CdAg2SiTe3Se in Cm, #8 / r²SCAN+rVV10 / bulk modulus K: 47 GPa
face-centered cubic Hf / r2SCAN / bulk modulus K: 103 GPa; vs lab value: Hf (phase not stated): bulk modulus 109 GPa (298 K, isothermal)
ReCd23Hg8Te32 in P-42m, #111 / r²SCAN+rVV10 / bulk modulus K: 43 GPa
YCl in R-3m, #166 / r2SCAN / bulk modulus K: 20 GPa
LiMgPdGa in F-43m / r2SCAN / bulk modulus K: 85 GPa
In3ZnAg6 in P21/m, #11 / r2SCAN / bulk modulus K: 81 GPa
Nb2Cr2C3 in C2/m / r2SCAN / bulk modulus K: 229 GPa
Mn3O6H in Cm, #8 / r2SCAN / bulk modulus K: 152 GPa
SrGeSe2 in P21/c / r²SCAN+rVV10 / bulk modulus K: 30 GPa
Y2SrSe4 in Pnma, #62 / r²SCAN+rVV10 / bulk modulus K: 56 GPa
Ta2N in P4/nmm, #129 / r2SCAN / bulk modulus K: 287 GPa; vs lab value: Ta2N (phase not stated): bulk modulus 360 GPa
Ga2PtBa3 in Pnma, #62 / r2SCAN / bulk modulus K: 21 GPa